Computed values

amorphous In2O3, O atom (neighbours In at 2.04 Å (which has 5 O), In at 2.05 Å (5 O), In at 2.14 Å (5 O)), defect-free quenched configuration #2, spectral broadening 1 eV, measured ZnO peak used as the energy calibration standard / r²SCAN with half a core hole (remark: such values missed their lab check; a learned potential made the glass) / photon energy at which the O K-edge absorption cross section first reaches 0.25 Mb 531.24 eV / intensity-weighted mean energy of the O K-edge absorption (528–548 eV) 538.27 eV / position of the 1st of 3 absorption peaks at the O K edge 533.1 eV / hν at the 2nd of 3 O K-edge absorption maxima 536.5 eV / oxygen K-edge NEXAFS peak position (3rd peak out of 3) 539.7 eV